Vacancy-assisted diffusion of substitutional carbon on nitrogen sites in 2H-aluminium nitride (path: the lowest for long-range travel within one plane, charge +2) was studied in HSE06 (remark: a rival form or path lies close; not checked against measurements), where its ΔVm (> 0 if the migration barrier rises under compression) equals 1.5 Å^3, its dE_m/dε for in-plane biaxial strain, (001) plane (ε > 0 in tension) equals -32 meV/%, its min. dE_m/dε over orientations (uniaxial stress ∥ [100], tensile ε > 0) equals -31 meV/% and its largest (most positive) strain coefficient of the migration energy among orientations, under uniaxial tension along [100] equals 13 meV/%.
Al adatom layer on Al-terminated Al₃Ti(110) (1.4 nm² cell) was studied in rev-vdW-DF2 (remark: not checked against measurements), where its average formation energy per adsorbate at a coverage of 0.7 nm⁻², relative to bulk Al equals 0.03 eV, its average formation energy per adsorbate at a coverage of 2.1 nm⁻², relative to bulk Al equals 0.00 eV, its average formation energy per adsorbate at a coverage of 4.3 nm⁻², relative to bulk Al equals -0.03 eV, its average formation energy per adsorbate at a coverage of 6.4 nm⁻², relative to bulk Al equals -0.02 eV and its average formation energy per adsorbate at a coverage of 17.1 nm⁻², relative to bulk Al equals -0.02 eV.
An O atom (in CO; bonded to C) of reacted CO2 (split into O (on Al and Ni) and CO (on Ni)) on bare (110) face of NiAl (coverage 1.08 per nm²) was studied in r2SCAN ΔSCF on r2SCAN+rVV10 geometries (remark: its lab check passed, but had no case like this; other products may be lower), where its O 1s core-level binding energy (CLBE, Fermi-level reference, aligned to one measured peak) equals 532.45 eV.
Within r2SCAN + Boltzmann transport with a constant mean free path, YZnSn2 in P4/nmm (r2SCAN structure) (remark: this method missed its lab check) is found to have an effective carrier density derived from the magnitude of the averaged Hall coefficient at 295 K of 1.86 ×10²² cm⁻³ and a Hall mobility per nanometre of carrier mean free path (T = 295 K) of 2.20 cm²/(V s).